Ru(0001) with 1 ML of H in fcc hollow sites, reaction Hf(NEtMe)4 → Hf(NEtMe)3* + NEtMe* (Hf(NEtMe)4 = tetrakis(ethylmethylamido)hafnium), 1.01 nm² periodic slab model | r2SCAN+rVV10 (remark: not checked against measurements) | reaction energy from the separated reactants to the adsorbed products, with the surface annealed: -0.75 eV
amorphous SiO2 surface bearing 4.1 OH groups per nm², reaction [C2H3O2]* + RuCpEt(CO)2 → [C2H3O2]Ru(C5H5)Et(CO)* + CO (RuCpEt(CO)2 = dicarbonyl(cyclopentadienyl)(ethyl)ruthenium) at a full inhibitor layer of acetic acid (bound by AcOH + OH* → C2H3O2* + H2O; 3.4 per nm²), 1.45 nm² periodic slab model | optB88-vdW//r2SCAN+rVV10 (remark: not checked against measurements; one patch of a glass that a learned potential made; the slab has a lower form) | ΔE, separated reactants → adsorbed products: 0.79 eV | overall reaction energy, separated reactants to separated products: 1.07 eV
Co(0001) (clean surface), reaction Ru(acac)2(CO)2 → Ru(acac)(CO)2* + acac* (Ru(acac)2(CO)2 = bis(acetylacetonato)dicarbonylruthenium), 1.47 nm² periodic slab model | optB88-vdW//r2SCAN+rVV10 (remark: not checked against measurements) | reaction energy from the separated reactants to the adsorbed products, with the surface annealed: -2.51 eV
bare TiN(100) slab, reaction Mo(MeCp)(CO)2(NO) → O* + C8H7MoNO2* (Mo(MeCp)(CO)2(NO) = dicarbonyl(methylcyclopentadienyl)(nitrosyl)molybdenum) at a full inhibitor layer of aniline (bound by aniline → C6H6N* + ½ H2; 4.5 per nm²), less one molecule per cell,, 1.78 nm² periodic slab model | rev-vdW-DF2//r2SCAN+rVV10 (remark: not checked against measurements; other bonds change too) | ΔE, separated reactants → adsorbed products: -2.59 eV